DFT results

HSE06 on r2SCAN geometries gives an O atom (bonded to 2 Ga and 1 Zn; 2.80 Å from the defect) at an O vacancy (charge +2; the missing O was bonded to 2 In and 1 Ga; nearest metals In at 2.5 Å, In at 2.6 Å, Ga at 2.6 Å, Ga at 3.2 Å and Zn at 3.2 Å) in amorphous phase of InGaZnO$_{4}$ (3 K/ps quench) (remark: such values missed their lab check; a learned potential made the glass) a ¹⁷O quadrupolar coupling constant C_Q of 5.49 MHz.